DFT results

We ran GGA-PBEsol on orthorhombic SnBa2S4 in Ama2 and found that its K0 is 31 GPa. We ran SevenNet-0 (machine-learned potential) on tetragonal ZnAuZr2 in P4/mmm and found that its K0 is 114 GPa. When orthorhombic AuCuRhSc in Pmmm is calculated with GGA-PBEsol, the K0 is 167 GPa. We ran GGA-PBEsol on Lu2PdAg in P4/mmm and found that its K0 is 96 GPa. When cubic GaRuGe in F-43m is calculated with GGA-PBEsol, the K0 is 141 GPa. When monoclinic SrH2PbO2Cl2 in Cm is calculated with GGA-PBEsol, the K0 is 32 GPa. We ran rVV10 on triclinic ZrHfSSe2Te in P1 and found that its K0 is 31 GPa. When orthorhombic TaV2TiSi4 in Pmm2 is calculated with PET-OMat-S (machine-learned potential), the K0 is 159 GPa. We ran EAM (force field) on monoclinic Al2Pt3Ni5 in Pm and found that its K0 is 157 GPa. We ran GGA-PBEsol on tetragonal LiPt5 in P4/mmm and found that its K0 is 143 GPa. We ran LDA on trigonal BiSbSSe2 in P3m1 and found that its K0 is 39 GPa. We ran MACE-MPA-0 (machine-learned potential) on tetragonal Co6NbTa in P4/mmm and found that its K0 is 238 GPa.